Calculations on the reaction OctPO3H2* → OctPO3H2 at a full inhibitor layer of octylphosphonic acid (bound by OctPO3H2 + OH* → PC8H17O3* + H* + H2O; 5.0 per nm²) on a-HfO2 slab with 6.7 surface OH per nm² (supercell area of 1.19 nm²) with transition-state theory on r2SCAN+rVV10 (remark: this method missed its lab check on layers' densities and losses; from a constrained structure, not a true saddle; one patch of a glass that a learned potential made; the loss may only thin the layer; with estimated vibrations) yield a common logarithm of the net per-site reaction rate in s⁻¹ at 150 °C, competition from other reactions ignored of -5.1, a common logarithm of the net per-site reaction rate in s⁻¹ at 250 °C, competition from other reactions ignored of 0.4, a common logarithm of the net per-site reaction rate in s⁻¹ at 350 °C, competition from other reactions ignored of 4.0 and a common logarithm of the net per-site reaction rate in s⁻¹ at 450 °C, competition from other reactions ignored of 6.7.
Calculations on the reaction Hf(MeCp)2Me(OMe) → Hf(MeCp)2Me* + OMe* (Hf(MeCp)2Me(OMe) = methoxo(methyl)bis(methylcyclopentadienyl)hafnium) on Ru(0001) with a (2×2) overlayer of 0.25 ML O in hcp hollow sites (surface cell area 1.01 nm², p = 10 Pa) with transition-state theory on r2SCAN+rVV10 (remark: this method missed its lab check on sticking probabilities; a lower path may exist; crowded by its periodic images; the product can fall back, so it assumes a further step that takes 1 s; with estimated vibrations) yield a common logarithm of the net per-site reaction rate in s⁻¹ at 150 °C, competition from other reactions ignored of 4.0, a common logarithm of the net per-site reaction rate in s⁻¹ at 250 °C, competition from other reactions ignored of 3.8, a common logarithm of the net per-site reaction rate in s⁻¹ at 350 °C, competition from other reactions ignored of 1.6 and a common logarithm of the net per-site reaction rate in s⁻¹ at 450 °C, competition from other reactions ignored of -0.8.
With transition-state theory on rev-vdW-DF2//r2SCAN+rVV10, we obtain for the reaction O-[C3H9Si]* + WF6 → O-WF5* + [C3H9Si]F at a full inhibitor layer of (dimethylamino)trimethylsilane (bound by SiMe3(NMe2) + H* → SiC3H9* + C2H7N; 2.7 per nm²) on a-Al2O3 slab with 7.2 surface OH per nm² (surface cell area 1.11 nm², p = 10 Pa) (remark: not checked against measurements; one patch of a glass that a learned potential made; the slab has a lower form; with estimated vibrations) a common logarithm of the net per-site reaction rate in s⁻¹ at 250 °C, competition from other reactions ignored of -10.2, a common logarithm of the net per-site reaction rate in s⁻¹ at 400 °C, competition from other reactions ignored of -8.2 and a common logarithm of the net per-site reaction rate in s⁻¹ at 550 °C, competition from other reactions ignored of -6.9.
Calculations on the reaction N-H* + Ru(EtCp)2 → N-Ru(EtCp)* + EtCpH (Ru(EtCp)2 = bis(ethylcyclopentadienyl)ruthenium) at a full inhibitor layer of phenol (bound by phenol → C6H5O* + H*; 1.7 per nm²), less one molecule per cell, on amorphous Si3N4 with 4.3 NH2 and 4.3 NH per nm² (1.16 nm² cell, gas at 10 Pa) with transition-state theory on rev-vdW-DF2//r2SCAN+rVV10 (remark: not checked against measurements; an unconfirmed saddle; its edge-sharing tetrahedra may be unusually reactive; one patch of a glass that a learned potential made; the slab has a lower form; with estimated vibrations) yield a common logarithm of the net per-site reaction rate in s⁻¹ at 150 °C, competition from other reactions ignored of -20.9, a common logarithm of the net per-site reaction rate in s⁻¹ at 250 °C, competition from other reactions ignored of -16.2 and a common logarithm of the net per-site reaction rate in s⁻¹ at 350 °C, competition from other reactions ignored of -13.0.
Calculations on the reaction MoO2Cl2 → MoOCl2* + O* on Si(100)-(2×1) surface with one NH2 and one H per dimer and all NH2 groups aligned on one side of the row (surface cell area 1.18 nm², p = 10 Pa) with transition-state theory on r2SCAN+rVV10 (remark: this method missed its lab check on sticking probabilities; an approximate top, which may be no true saddle; its electronic state is in doubt; with estimated vibrations) yield a common logarithm of the net per-site reaction rate in s⁻¹ at 150 °C, competition from other reactions ignored of 3.4, a common logarithm of the net per-site reaction rate in s⁻¹ at 250 °C, competition from other reactions ignored of 2.4, a common logarithm of the net per-site reaction rate in s⁻¹ at 350 °C, competition from other reactions ignored of 1.7 and a common logarithm of the net per-site reaction rate in s⁻¹ at 450 °C, competition from other reactions ignored of 0.9.
Calculations on the reaction [C2H5S]* + Ru(EtCp)2 → EtCp* + [C2H5S]Ru(EtCp) (Ru(EtCp)2 = bis(ethylcyclopentadienyl)ruthenium) at a full inhibitor layer of diethyl disulfide (bound by Et2S2 → 2 C2H5S*; 2.8 per nm²) on bare TiN(100) (1.78 nm² cell, gas at 10 Pa) with transition-state theory on rev-vdW-DF2//r2SCAN+rVV10 (remark: not checked against measurements; from a constrained structure, not a true saddle; its electronic state is in doubt; the final products' energy is unknown; with estimated vibrations) yield a common logarithm of the net per-site reaction rate in s⁻¹ at 150 °C, competition from other reactions ignored of -57.5, a common logarithm of the net per-site reaction rate in s⁻¹ at 250 °C, competition from other reactions ignored of -46.7 and a common logarithm of the net per-site reaction rate in s⁻¹ at 350 °C, competition from other reactions ignored of -39.3.
With transition-state theory on r2SCAN+rVV10, we obtain for the reaction [C4H9S]* + Ru(acac)2(CO)2 → acac* + [C4H9S]Ru(acac)(CO)2 (Ru(acac)2(CO)2 = bis(acetylacetonato)dicarbonylruthenium) at a full inhibitor layer of butanethiol (bound by BuSH → C4H9S* + ½ H2; 6.1 per nm²), less one molecule per cell, on bare Cu(111) (1.48 nm² cell, gas at 10 Pa) (remark: not checked against measurements; a lower path may exist; a surface atom is drawn up, over an unknown barrier; an inhibitor lifts off the surface, over an unknown barrier; from a constrained structure, not a true saddle; the final products' energy is unknown; with estimated vibrations) a common logarithm of the net per-site reaction rate in s⁻¹ at 150 °C, competition from other reactions ignored of -49.9, a common logarithm of the net per-site reaction rate in s⁻¹ at 250 °C, competition from other reactions ignored of -40.8 and a common logarithm of the net per-site reaction rate in s⁻¹ at 350 °C, competition from other reactions ignored of -34.5.
With transition-state theory on r2SCAN+rVV10, we obtain for the reaction PhPO3H2 → C6H6O3P* + H* (by O-H scission, opening one of the surface's Si-O bonds; PhPO3H2 = phenylphosphonic acid) on methylated amorphous SiO2 (a model of SiOCH), with 2.8 Si-CH3 and 1.4 OH per nm² (1.45 nm² cell, gas at 10 Pa) (remark: this method missed its lab check on sticking probabilities; a lower path may exist; one patch of a glass that a learned potential made; the product can fall back, so it assumes a further step that takes 1 s; the slab may have a lower form; with estimated vibrations) a common logarithm of the net per-site reaction rate in s⁻¹ at 150 °C, competition from other reactions ignored of -10.3, a common logarithm of the net per-site reaction rate in s⁻¹ at 250 °C, competition from other reactions ignored of -10.5, a common logarithm of the net per-site reaction rate in s⁻¹ at 350 °C, competition from other reactions ignored of -11.4 and a common logarithm of the net per-site reaction rate in s⁻¹ at 450 °C, competition from other reactions ignored of -12.0.
Calculations on the reaction Ru(EtCp)2 → C14H17Ru* + H* (by C-H scission; Ru(EtCp)2 = bis(ethylcyclopentadienyl)ruthenium) at a full inhibitor layer of pyridine (bound by pyridine → C5H4N* + H*; 2.0 per nm²) on Mo native oxide, modeled as a-MoO3 with 4.1 OH/nm² (surface cell area 1.46 nm², p = 10 Pa) with transition-state theory on optB88-vdW//r2SCAN+rVV10 (remark: not checked against measurements; a higher saddle may lie on the way; a structure isn't fully relaxed; from a constrained structure, not a true saddle; its electronic state is in doubt; one patch of a glass that a learned potential made; the product can fall back, so it assumes a further step that takes 1 s; with estimated vibrations) yield a common logarithm of the net per-site reaction rate in s⁻¹ at 150 °C, competition from other reactions ignored of -30.7, a common logarithm of the net per-site reaction rate in s⁻¹ at 250 °C, competition from other reactions ignored of -25.5 and a common logarithm of the net per-site reaction rate in s⁻¹ at 350 °C, competition from other reactions ignored of -23.6.
With transition-state theory on r2SCAN+rVV10, we obtain for the reaction [C6H6N]* + HfCl4 → Cl* + [C6H6N]HfCl3* at a full inhibitor layer of aniline (bound by aniline → C6H6N* + ½ H2; 3.9 per nm²), less one molecule per cell, on (110)-oriented Mo with a (2×1) superstructure of O in threefold hollows (one O per two surface Mo atoms) (surface cell area 1.82 nm², p = 10 Pa) (remark: not checked against measurements; from a constrained structure, not a true saddle; the product can fall back, so it assumes a further step that takes 1 s; the top may be a constrained point on the way into the layer; with estimated vibrations) a common logarithm of the net per-site reaction rate in s⁻¹ at 150 °C, competition from other reactions ignored of -6.2, a common logarithm of the net per-site reaction rate in s⁻¹ at 250 °C, competition from other reactions ignored of -7.6 and a common logarithm of the net per-site reaction rate in s⁻¹ at 350 °C, competition from other reactions ignored of -8.6.
Calculations on the reaction HfCl4 → HfCl3* + Cl* at a full inhibitor layer of aniline (bound by aniline → C6H6N* + ½ H2; 3.5 per nm²), less one molecule per cell, on (110)-oriented W with a (2×1) superstructure of O in threefold hollows (one O per two surface W atoms) (surface cell area 1.70 nm², p = 10 Pa) with transition-state theory on optB88-vdW//r2SCAN+rVV10 (remark: not checked against measurements; the product can fall back, so it assumes a further step that takes 1 s; with estimated vibrations) yield a common logarithm of the net per-site reaction rate in s⁻¹ at 150 °C, competition from other reactions ignored of 1.4, a common logarithm of the net per-site reaction rate in s⁻¹ at 250 °C, competition from other reactions ignored of -1.4 and a common logarithm of the net per-site reaction rate in s⁻¹ at 350 °C, competition from other reactions ignored of -3.3.
Calculations on the reaction CoCp2 → C10H9Co* + H* (by C-H scission; CoCp2 = bis(cyclopentadienyl)cobalt) at a full inhibitor layer of butanethiol (bound by BuSH → C4H9S* + ½ H2; 6.1 per nm²), less one molecule per cell, on clean Co(0001) (surface cell area 1.47 nm², p = 10 Pa) with transition-state theory on rev-vdW-DF2//r2SCAN+rVV10 (remark: not checked against measurements; a higher saddle may lie on the way; an unconfirmed saddle; assumes that the H is carried off; its electronic state is in doubt; with estimated vibrations) yield a common logarithm of the net per-site reaction rate in s⁻¹ at 150 °C, competition from other reactions ignored of -11.4, a common logarithm of the net per-site reaction rate in s⁻¹ at 250 °C, competition from other reactions ignored of -9.5 and a common logarithm of the net per-site reaction rate in s⁻¹ at 350 °C, competition from other reactions ignored of -8.2.